Computed values

formula & symmetry & method & calculated min. direct gap (incl. SOC) [eV] \\
\hline
orthorhombic CsNa$_{5}$Te$_{3}$ & Cmcm & r2SCAN+rVV10 & 2.32 \\